Computed values

TASK predicts that NbAu2 (P6/mmm) has a density of states within about 0.4 eV of the Fermi energy of 0.315 states/eV per atom.

HSE12s predicts that the La₅IrGa₂ (010) surface (Pbam) (6.0 Å thin film) (remark: doubtful: it includes the strain energy of another functional's geometry) has a surface energy per unit area of 0.8 J m-2.

PET-OMAD-S (machine-learned potential) predicts that BaZrPd₂Sb₂ (P3̄m1) (remark: without LO-TO splitting) has a maximum zone-center phonon frequency (no LO-TO splitting) of 180 1/cm.

rVV10 gives a nanosheet of indium(II) sulfide (InS) (R3̄m) (N = 4 layers) an average electron effective mass of 0.18 m_e.

N12 gives the Co₃Ni₂ (0001) surface (R3̄m) (10.0 Å thin film) a density of states within about 0.2 eV of the Fermi energy of 1.260 states/eV per atom, a spin polarisation of the electronic states near the Fermi level of -77.22 % and a maximum local spin moment of 1.624 μ_B.

HSE06 gives a neutral Cu vacancy in AgCu2Al2 (P4/mbm) (40-atom cell) a density of states within about 0.4 eV of the Fermi energy of 0.200 states/eV per atom.

r2SCAN+D3(BJ)-ATM gives the (110) surface of Sr2Sn3O8 (C2/m) (5.6 Å film) an ionization potential of 5.6 eV.

PBEsol predicts that V_O (q = 0) (site 7 of 8) in ordered Cd₀.₅Zn₀.₅O (Cm) (32-atom simulation cell, with respect to the elemental phases) has an energy of formation of 2.3 eV.

r2SCAN predicts that ordered Sn₃Te₀.₅Se₁.₅S₂ (P1) (remark: doubtful: it includes the strain energy of another functional's geometry) has a mixing energy relative to Sn₃Te₂S₂ and Sn₃Se₂S₂ in the C2/m structure of 3.921 meV per atom.

LDA predicts that V_S (q = 0) (site 5 of 5) in ordered HfSnS₂.₅Se₁.₅ (P3m1) (48-atom simulation cell, with respect to the elemental phases) (remark: doubtful: it includes the strain energy of another functional's geometry) has an energy of formation of 4.3 eV.

PET-OMat-S (machine-learned potential) gives the Ti₃W₄ (100) surface (Fmm2) (7.9 Å thin film) a surface energy per unit area of 2.7 J m-2.

r2SCAN predicts that a neutral In vacancy (site 1 of 4) in a sheet of In2GaTeSe2 (36-atom cell, from the pure elements) has an energy of formation of 3.5 eV.